{"formula": "O vacancy next to 2 substitutional N on 2 neighboring O sites, near the interface of amorphous ZrO2 on amorphous Al2O3", "case": "0.1 Å into the amorphous Al2O3 from interface 1", "xc": "HSE", "remark": "one site in one model; includes a wider rearrangement of the stack; a lower structure may be missing; involves a charge at which two N have bonded as N2 or its anion; a nearby site is lower; a lower state of another sort isn't counted; not checked against measurements", "passivation reaction energy (negative if exothermic) exchanging atoms with N2 molecules and O2 molecules, Fermi level at mid-gap of amorphous ZrO2 [eV]": 7.63}
{"formula": "vacant O site with 2 of the surrounding O atoms replaced by 2 N near the SiO2/InGaZnO4 interface (both amorphous, model 2)", "case": "6.6 Å into the amorphous InGaZnO4 from interface 1", "xc": "r²SCAN", "remark": "one site in one model; a nearby site is lower; a lower state of another sort isn't counted; a lower structure may be missing; involves a charge at which two N have bonded as N2 or its anion; includes a wider rearrangement of the stack; an unsure charge correction; not checked against measurements", "passivation reaction energy (negative if exothermic) exchanging atoms with N2 molecules and O2 molecules, Fermi level at mid-gap of amorphous InGaZnO4 [eV]": 1.80}
{"formula": "an O vacancy with 2 N in place of 2 O beside it near the interface of amorphous Al2O3 on amorphous InGa3Zn2O8", "case": "0.3 Å into the amorphous InGa3Zn2O8 from interface 1", "xc": "HISS", "remark": "one site in one model; includes a wider rearrangement of the stack; a lower structure may be missing; involves a charge at which two N have bonded as N2 or its anion; the defect moves or rebonds away from this site; an unsure charge correction; not checked against measurements", "passivation reaction energy (negative if exothermic) exchanging atoms with N2 molecules and O2 molecules, Fermi level at mid-gap of amorphous InGa3Zn2O8 [eV]": 6.87}